r2SCAN+rVV10 predicts that the reaction Hf-O + HCl → Hf-Cl + H-O of one molecule with one Hf-O bond in glassy HfO2 (before exposure to the molecule, at a single typical 2.1 Å bond, target Hf 7-fold coordinated by O, leaving O 3-fold by Hf at 110° and 118° to the bond) (remark: a learned potential made the glass) has a Bader charge on Hf at the site of attack of 2.66 e and a partial charge (Bader) on the leaving O of -1.28 e.